Computed values

| compound | space group | case | theory | result | experiment |
|---|---|---|---|---|---|
| Li2 O5 V2 Zr1 | C2/m, #12 | transition: Néel | r2SCAN linear response | Weiss temperature from linear-response exchange parameters -1100 K | - |
| F6 Pd1 Ti1 | R-3, #148 | transition: Néel | PBE linear response | Weiss temperature from linear-response exchange parameters -81 K; magnon band width W_mag (linear-response method) 19 meV; magnon velocity from linear response 12.2 km s⁻¹ | - |
| O2 V1 | Pca21, #29 | transition: Curie | r2SCAN linear response | Weiss temperature from linear-response exchange parameters 559 K; magnon band width W_mag (linear-response method) 554 meV | O2 V1 (rutile, P42/mnm): Curie-Weiss temperature = -720 K (magnetic susceptibility) |
| Ca2 N2 Ni1 | I4/mmm, #139 | - | r2SCAN linear response | Weiss temperature from linear-response exchange parameters -315 K | - |
| Fe7Ge | Im-3m | transition: Curie | PBE linear response | Weiss temperature from linear-response exchange parameters 1519 K; magnon band width W_mag (linear-response method) 783 meV | - |
| Co2 O5 P1 | C2/c, #15 | transition: Néel | r2SCAN linear response | Weiss temperature from linear-response exchange parameters -226 K; magnon band width W_mag (linear-response method) 169 meV; magnon velocity from linear response 33.3 km s⁻¹ | - |
| B2 FeCo | Pm-3m | transition: Curie | PBE linear response | Weiss temperature from linear-response exchange parameters 2013 K | - |
| Ba2CrOsO6 | Fm-3m | transition: Curie | PBE linear response | Weiss temperature from linear-response exchange parameters -882 K; magnon band width W_mag (linear-response method) 209 meV | - |
| antiperovskite Fe3PdN | - | transition: Curie | PBE linear response | Weiss temperature from linear-response exchange parameters 1230 K; magnon band width W_mag (linear-response method) 343 meV | - |
| Al1 H1 Mn1 Ni6 | F-43m, #216 | transition: Curie | PBE linear response | Weiss temperature from linear-response exchange parameters 542 K | - |
| beta-CsCoO2 | - | transition: Néel | r2SCAN linear response | Weiss temperature from linear-response exchange parameters -145 K; magnon band width W_mag (linear-response method) 217 meV; magnon velocity from linear response 40.6 km s⁻¹ | - |
| Br6 Rb1 Ru1 | R-3m, #166 | transition: Néel | r2SCAN linear response | Weiss temperature from linear-response exchange parameters -116 K; magnon band width W_mag (linear-response method) 21 meV; magnon velocity from linear response 9.8 km s⁻¹ | - |
| Cs8Mn2S9 | P1 | transition: Curie | r2SCAN linear response | Weiss temperature from linear-response exchange parameters -610 K; magnon band width W_mag (linear-response method) 61 meV | - |
| Cr1 Cu1 F6 | R-3, #148 | transition: Curie | LDA linear response | Weiss temperature from linear-response exchange parameters -440 K; magnon band width W_mag (linear-response method) 309 meV; magnon stiffness (linear response) 1519 meV Å² | - |
| Cr1 H4 Na1 | P21, #4 | transition: Néel | r2SCAN linear response | Weiss temperature from linear-response exchange parameters -480 K; magnon band width W_mag (linear-response method) 86 meV; magnon velocity from linear response 26.9 km s⁻¹ | - |
| Ba2 O4 V1 | I4/mmm, #139 | transition: Néel | r2SCAN linear response | Weiss temperature from linear-response exchange parameters -198 K; magnon band width W_mag (linear-response method) 121 meV; magnon velocity from linear response 52.3 km s⁻¹ | - |
| As1 Li1 Mn1 | P4/nmm, #129 | transition: Néel | r2SCAN linear response | Weiss temperature from linear-response exchange parameters -3090 K | - |
| Cr1 Fe3 O6 | C2/m, #12 | transition: Curie | r2SCAN linear response | Weiss temperature from linear-response exchange parameters -1401 K | - |
| K1 Mn1 P1 | P4/nmm, #129 | - | r2SCAN linear response | Weiss temperature from linear-response exchange parameters -2435 K | - |
| Cl6 Mn1 Rb2 Ti1 | Pmma, #51 | transition: Néel | r2SCAN linear response | Weiss temperature from linear-response exchange parameters -237 K | - |
| Mg1 O5 V4 | P3m1, #156 | transition: Néel | r2SCAN linear response | Weiss temperature from linear-response exchange parameters -1733 K | - |
| NiMn2FeO6 | P1 | transition: Curie | r2SCAN linear response | Weiss temperature from linear-response exchange parameters -593 K; magnon band width W_mag (linear-response method) 138 meV | - |
| TiVF6 | R-3 | transition: Curie | r2SCAN linear response | Weiss temperature from linear-response exchange parameters -131 K; magnon band width W_mag (linear-response method) 816 meV; magnon stiffness (linear response) 134 meV Å² | - |
| Fe1 Mn1 O3 | Pna21, #33 | - | r2SCAN linear response | Weiss temperature from linear-response exchange parameters -858 K | - |